| Formula | Symmetry | Case | Theory | Remark | Result |
|---|---|---|---|---|---|
| Al3Ni2 | P-3m1, no. 164 | C bound to the Ni vacancy, nearest neighbors of C: 4 Al | r2SCAN+rVV10 on rescaled r2SCAN geometries | not checked against measurements | interstitial C–vacancy binding energy without zero-point correction (positive = attractive) 1.14 eV; energy released when the vacancy captures an interstitial C atom (positive if exothermic, with r²SCAN zero-point correction) 1.18 eV |
| Rh | Fm-3m, no. 225 | one carbon atom captured by a single vacancy, nearest neighbors of C: 5 Rh | r2SCAN+rVV10 on rescaled r2SCAN geometries | not checked against measurements | interstitial C–vacancy binding energy without zero-point correction (positive = attractive) 0.55 eV; energy released when the vacancy captures an interstitial C atom (positive if exothermic, with r²SCAN zero-point correction) 0.55 eV |
| Ir | Fm-3m, no. 225 | one carbon atom captured by a single vacancy, nearest neighbors of C: 5 Ir | RPBE on rescaled r2SCAN geometries | not checked against measurements | interstitial C–vacancy binding energy without zero-point correction (positive = attractive) 0.99 eV; energy released when the vacancy captures an interstitial C atom (positive if exothermic, with r²SCAN zero-point correction) 0.99 eV |
| RuSi | Pm-3m | C trapped at a vacancy of Ru, C next to 2 Si and 3 Ru | r2SCAN+rVV10 on rescaled r2SCAN geometries | not checked against measurements | interstitial C–vacancy binding energy without zero-point correction (positive = attractive) 1.02 eV; energy released when the vacancy captures an interstitial C atom (positive if exothermic, with r²SCAN zero-point correction) 1.02 eV |
| CoSi | P213, no. 198 | C bound to the Si vacancy, nearest neighbors of C: 7 Co | r2SCAN+rVV10 on rescaled r2SCAN geometries | not checked against measurements | interstitial C–vacancy binding energy without zero-point correction (positive = attractive) 3.25 eV; energy released when the vacancy captures an interstitial C atom (positive if exothermic, with r²SCAN zero-point correction) 3.32 eV |
| NTa | P-6m2, no. 187 | C bound to the Ta vacancy, 1-fold N-coordinated C, matrix N moved away from the lattice positions | PBEsol on rescaled r2SCAN geometries | not checked against measurements | interstitial C–vacancy binding energy without zero-point correction (positive = attractive) 2.80 eV; energy released when the vacancy captures an interstitial C atom (positive if exothermic, with r²SCAN zero-point correction) 2.81 eV |
| RuAl | Pm-3m | C trapped at a vacancy of Ru, C next to 2 Al and 3 Ru | r2SCAN+rVV10 on rescaled r2SCAN geometries | not checked against measurements; a site further from the vacancy may bind it more | interstitial C–vacancy binding energy without zero-point correction (positive = attractive) 0.01 eV; energy released when the vacancy captures an interstitial C atom (positive if exothermic, with r²SCAN zero-point correction) 0.01 eV |
| CoAl | Pm-3m | C trapped at a vacancy of Co, C next to 1 Co and 4 Al | r²SCAN | not checked against measurements; run without spin, though r2SCAN would give the crystal moments | interstitial C–vacancy binding energy without zero-point correction (positive = attractive) 0.40 eV; E_b of interstitial C to the vacancy (with ZPE, E_b > 0 for attraction) 0.44 eV |
| AlTi | P4/mmm, no. 123 | C bound to the Al vacancy, C coordinated by 4 Ti and 1 Al | r2SCAN+rVV10 on rescaled r2SCAN geometries | not checked against measurements; run without spin, though r2SCAN would give the crystal moments | interstitial C–vacancy binding energy without zero-point correction (positive = attractive) 0.20 eV; energy released when the vacancy captures an interstitial C atom (positive if exothermic, with r²SCAN zero-point correction) 0.21 eV |
| AlOs | Pm-3m, no. 221 | C bound to the Os vacancy, C coordinated by 2 Al and 3 Os | r2SCAN+rVV10 on rescaled r2SCAN geometries | not checked against measurements | interstitial C–vacancy binding energy without zero-point correction (positive = attractive) 0.25 eV; energy released when the vacancy captures an interstitial C atom (positive if exothermic, with r²SCAN zero-point correction) 0.24 eV |